Calculated properties

r²SCAN+rVV10 gives a (10-10)-oriented intermetallic VIrGa surface (P-62m) (18.6 Å thick layer) a workfunction of 4.70 eV.
r²SCAN gives copper indium gallium oxide (CuInGa4O8) (F-43m) a cell parameter a of 8.471 Å.
r²SCAN gives a (100)-oriented intermetallic NbRhPtCu surface (I-4m2) (3.9 Å thick layer) a DOS near EF (about ±0.2 eV) of 0.456 states/eV per atom.
LDA gives Be substituting for Fe in MnFe2Si (Fm-3m) (25% Be) a DOS near EF (about ±0.4 eV) of 0.851 states/eV per atom, a spin polarization P close to the Fermi level of 65.57 %, a net spin magnetic moment per cell of 5.997 μB and a maximum local spin moment of 2.142 μB.